{"compound": "β-Si3N4(0001) terminated by 6.0 NH2 and 6.0 NH per nm², after substitution of 4.0 NH2 per nm² by F", "system": "reaction NH2(surface) + 1/2 F2(g) → F(surface) + 1/2 N2(g) + H2(g), 1.50 nm² surface cell", "method": "RPBE//r2SCAN+rVV10", "remark": "not checked against measurements", "mean differential reaction energy over the range from zero to this coverage [eV]": -3.03}
{"compound": "amorphous Ga-Zn oxide (Ga:Zn = 2:1)", "system": "Zn atom (bonded to 5 O at 1.94 to 2.23 Å), defect-free, quenched sample 1", "method": "r2SCAN with semicore states", "remark": "such values missed their lab check; a learned potential made the glass", "zinc-67 quadrupolar coupling C_Q [MHz]": -16.4}
{"compound": "Si–O bond cleavage in Si(OH)3-OSi(OH)3 (a cluster model of SiO2) by H2F3⁻ in aqueous solution", "system": "associative attack at 1 molar etchant, with 3 more water molecules included explicitly", "method": "LC-ωPBE-D3(BJ)/SMD//B3LYP-D4", "remark": "this method missed its lab check", "ΔGRC relative to isolated reactants (T = 25 °C) [kJ/mol]": 2.7, "G_rel of the 1st TS (forming Si–F bond, 25 °C, zero at separated reactants) [kJ/mol]": 37.3, "Gibbs free energy change for forming the intermediate adduct from the separated reactants at 25 °C [kJ/mol]": 23.6, "Gibbs energy of the Si–O cleavage/H-transfer transition state TS2 at 25 °C relative to the reactants at infinite separation [kJ/mol]": 40.0, "ΔG of the product complex vs. separated reactants (25 °C) [kJ/mol]": -5.1}
{"compound": "K single atom on pristine 1H-phase TaS2 monolayer, free-standing", "method": "rev-vdW-DF2", "remark": "not checked against measurements", "cross-layer diffusion barrier starting at the landing site [eV]": 8.02}
{"compound": "TiN", "space_group": "Fm-3m", "system": "free-standing 0.64 nm thick (100) film, 3 atomic layers, with 5.6 H atoms/nm² adsorbed in an ordered layer on the top face", "method": "r2SCAN", "remark": "the adsorbed layer is unstable against desorbing as molecules", "DOS(EF) normalised by the number of atoms in the conductor [states/(eV atom)]": 0.336}
{"compound": "formation of the F⁺ fragment ion from gaseous CoF2⁺ by neutral loss of CoF", "method": "ωB97M-V//ωB97X-D3(BJ)", "remark": "not checked against measurements; a ground state's spin is unsure; spin-contaminated", "ΔE of dissociation at 0 K [eV]": 11.43}
{"compound": "gaseous OsCl", "system": "name: osmium monochloride", "method": "ωB97X-D3(BJ)", "Os–Cl interatomic distance [Å]": 2.160}
{"compound": "Ir(cyclo[CCHCHCHCH])(CO)2 adsorbed on Ir(111)", "method": "r2SCAN+rVV10//rev-vdW-DF2", "remark": "the same calculation in rev-vdW-DF2 missed its lab check", "formation energy taking Ir(s), CH4(g), H2O(g) and H2(g) as the reference states [eV]": 7.72}